DFT results

r2SCAN-D4//rev-vdW-DF2 run on solid Cd(C8H18O4)(hfac)2 (C8H18O4 has SMILES COCCOCCOCCOC), molecular crystal, Pna2₁ (No. 33), 4 formula units per cell (remark: the same calculation in rev-vdW-DF2 missed its lab check on differences between like compounds; melting and decomposition are ignored; this method overstates metal-organics' vapor pressures, on average over tenfold; a very soft mode may overstate the entropy and pressure) finished: log10 VP (Pa, 25 °C) = -2.6, log10 VP (Pa, 75 °C) = 0.5, log10 VP (Pa, 125 °C) = 2.8, log10 VP (Pa, 175 °C) = 4.5, T_subl at p_sat = 1 Torr = 383 K
PBE0-D4//rev-vdW-DF2 run on solid Zr(C13H14)(OMe)(Me) (C13H14 has SMILES CC(C)(c1ccc[cH-]1)c1ccc[cH-]1), 4 formula units per primitive cell of the P21/c molecular crystal (remark: the same calculation in rev-vdW-DF2 missed its lab check on differences between like compounds; melting and decomposition are ignored; this method overstates metal-organics' vapor pressures, on average over tenfold) finished: log10 VP (Pa, 25 °C) = 1.5, log10 VP (Pa, 50 °C) = 2.7, log10 VP (Pa, 100 °C) = 4.6, log10 VP (Pa, 150 °C) = 6.0, T_subl at p_sat = 1 Torr = 311 K